Computed values

Compound  Symmetry  Case  Theory  Remark  Result  lab value
beta-Zn₂BaP₂  -  -  QSGW with the vertex  -  vertex-corrected QSGW band gap 0.66 eV; vertex-corrected QSGW direct band gap 1.05 eV  -
orthorhombic Be₂PtB₂  Aea2  -  r2SCAN  -  D_calc 8.75 g/cc; signed distance to the hull of all other phases (positive above) 242 meV per atom; cohesive energy (E_coh) 5.30 eV per atom  -
tetragonal Zn₂Fe₄Ba₃As₄P₂  I4/mmm  double counting: fixed, kelvin: 600  PBEsol+DMFT at 600 K with a fixed double counting, paramagnetic  -  gap in the paramagnetic DMFT spectral function 0.0 eV; DMFT mass enhancement 2.10; DMFT electronic specific heat coefficient per formula unit 36.5 mJ/(mol K²); largest long-lived local moment along one axis in paramagnetic DMFT 1.00 μ_B; largest equal-time local moment along one axis in DMFT 2.08 μ_B  -
ScNiAs  F-43m  -  r2SCAN+rVV10  -  calculated band-gap energy 0.57 eV  -
monoclinic NiCuCaTe₃  P2₁/m  -  r2SCAN  the magnetic order is undecided  maximum local moment m_max 0.24 μ_B; net magnetization 0.01 T; magnitude of the spin polarization at the Fermi level 8 %; FM stabilisation energy against the most favourable competing order 0.0 meV per magnetic atom  -
Cu7O3  C2/c  -  r2SCAN  -  E_form -0.42 eV per atom  -
orthorhombic VAg₂LiO₄  Cmce  -  r2SCAN  -  E_form -1.69 eV per atom  -
In2NbO5  P1  -  r2SCAN  -  net magnetic moment μ 0.00 Bohr magnetons per atom  -
orthorhombic BiPoONF₂  Pmm2  -  r2SCAN  -  D_calc 8.94 g/cc; signed distance to the hull of all other phases (positive above) 363 meV per atom; cohesive energy (E_coh) 3.45 eV per atom  -
hexagonal NiLuO₂  P6₃/mcm  -  r2SCAN+U  -  mean atomic volume 14.3 Å^3/atom  -
orthorhombic IrPtBr₇  Pnma  -  r2SCAN+rVV10  -  net magnetic moment μ 0.00 Bohr magnetons per atom  -
triclinic GeW₂S₆  P-1  -  r2SCAN+rVV10  -  net magnetic moment μ 0.00 Bohr magnetons per atom  -
Ti3Ni4Bi4  I-42m  -  HSE06  -  calculated band-gap energy 0.65 eV  -
orthorhombic ZnBaSi₃  Pnma  -  r2SCAN+rVV10  -  B0 67 GPa  -
tetragonal FeCoNiCuSr₂N₄  P4mm  -  r2SCAN  -  D_calc 5.61 g/cc; signed distance to the hull of all other phases (positive above) 52 meV per atom; cohesive energy (E_coh) 4.46 eV per atom; density of states at the Fermi energy 0.31 per eV per atom  -
rhombohedral BaCs₁₂I₁₄  R-3  -  HSE06  -  calculated band-gap energy 4.74 eV  -
Mg3SeS2  Cc  -  HSE06  -  calculated band-gap energy 4.08 eV  -
monoclinic GeMo₂O₇  P2₁/c  -  r2SCAN+rVV10  -  mean atomic volume 10.7 Å^3/atom  -
L12-ordered Pd₃Ni  -  -  PBEsol+DMFT at 600 K with a fixed double counting  -  minimum of the magnetic-ion character at the VBM and at the CBM (DMFT, 0 if gapless or if the gap is set by a wide band) 0.00 %  -
orthorhombic NbGdSiN₄  Ama2  -  r2SCAN+rVV10  -  D_calc 6.21 g/cc; signed distance to the hull of all other phases (positive above) 216 meV per atom; cohesive energy (E_coh) 6.30 eV per atom  -
Ni2SiO4  Fd-3m  -  r2SCAN+U  -  E_form -2.05 eV per atom  formation enthalpy -328 kcal/mol, or -2.03 eV/atom (spinel, 298 K)
In5Ge3  P3m1  -  r2SCAN  -  net magnetic moment μ 0.00 Bohr magnetons per atom  -
triclinic TiGaAuS₄  P-1  -  r2SCAN+rVV10  -  E_form -0.83 eV per atom  -
cubic distrontium silicide  Fm-3m  -  HSE06  -  calculated min. direct gap 0.77 eV; calculated SOC-corrected band gap 0.74 eV  -